Simulation summary

HSE06 run on rhombohedral CoNiCu2 (#160), (11-20)-oriented surface, 5.0 Å thick (remark: doubtful) finished: work function = 4.17 eV